DFT results

## non-crystalline Si3N4 functionalized with NH2 at 4.3 groups/nm² and NH at 4.3 groups/nm², O atom (bonded to C, and to Si of the surface) of intact adsorbed MeCHO, at a coverage of 0.86/nm²
PBEsol ΔSCF on r²SCAN+rVV10 geometries results
remark: not checked against measurements; one small patch, and a learned potential made the glass; the surface is metastable, as it has a lower form; at best metastable, as a reacted form is lower
core-level O 1s binding-energy shift (relative to O bonded to C in gaseous MeCHO): -3.42 eV

## In-Ga-Zn oxide (amorphous, 1:3:6 metal atomic ratio), O atom (of those within 4 Å) whose 1s level changes most at an O vacancy (charge 0)
r²SCAN ΔSCF results
remark: not checked against measurements; a learned potential made the glass; some sites may ionize in a larger cell; some sites include a lasting rearrangement of the glass
ΔE_B(O 1s) relative to the O average in the defect-free film (mean of 17 sites): -0.02 eV
ΔBE(O 1s) relative to the O mean in the defect-free film (min of 17 sites): -0.74 eV
O 1s core-level shift (CLS) from the mean O 1s BE of the defect-free film, maximum across 17 sites: 1.26 eV
O 1s XPS BE shift variability between sites (1 SD, n = 17): 0.49 eV
chemical shift of the O 1s binding energy with respect to its average in the defect-free film, averaged over the 3 O atoms bound to 2 Ga and 1 Zn: 0.08 eV
chemical shift of the O 1s binding energy with respect to its average in the defect-free film, averaged over the 6 O atoms bound to 1 Ga and 3 Zn: 0.15 eV